Computed values

According to RPBE, the (010) surface of Ta2O5 (Cmmm) (19.5 Å film) has a valence band maximum below the vacuum level of 5.43 eV. According to RPBE+D3, Zn substituting for Al (site 2 of 3) in Al3GaO6 (R3) (1 in 12) has a total spin moment per cell of 1 Bohr magnetons and a largest on-site spin moment of 0.098 Bohr magnetons.